First-principles data

Q: What does r2SCAN+rVV10 give for PdF2 (palladium(II) fluoride) (P21/c)?
A: The Pd 4d orbital occupancy per atom is 8.4, the centroid of the occupied Pd 4d PDOS (E_VBM = 0) is -1.67 eV, the F 2p orbital occupancy per atom is 5.5 and the centroid of the occupied F 2p PDOS (E_VBM = 0) is -5.34 eV.